| Crystal | Symmetry | Method | Elastic constant C44 [GPa] | Poisson's ratio (Hill average) |
|---|---|---|---|---|
| Fe₃MnCe₄Si₄ | No. 115 | PET-OMat-S (machine-learned potential) | 7.20 | 0.344 |